Computed values

formula & symmetry & theory & result \\
\hline
phosphenic fluoride & Pna21 & HSE06 & net magnetization 0.00 μB/atom \\
Y4P2S & R-3m & r2SCAN & maximum local magnetic moment 0.08 μB; saturation magnetisation μ_0M_s 0.00 T; absolute spin polarisation at the Fermi level 0.00 % \\